[r²SCAN on HSE06 geometries] 2H-aluminium nitride, S_N-S_N, charge -1, spin 1/2, about Cs symmetry, nucleus: Al with 4 N at 1.86 to 1.89 Å, 4.96 Å from the atom with the most spin, mean of 2 alike: ²⁷Al CQ = -1.75 MHz, spin-up minus spin-down electron count in the atom's Voronoi cell = 0.010 electrons
[DD-PBE0 on HSE06 geometries] α-aluminum(III) oxide (#167), Ge_Al-Zr_Al, charge +1, spin 1/2, about C3 symmetry, nucleus: Al with 6 O at 1.82 to 2.03 Å, 3.76 Å from the atom with the most spin, mean of 3 alike (remark: this charge is never the stable one): ²⁷Al CQ = 3.82 MHz, spin-up minus spin-down electron count in the atom's Voronoi cell = 0.003 electrons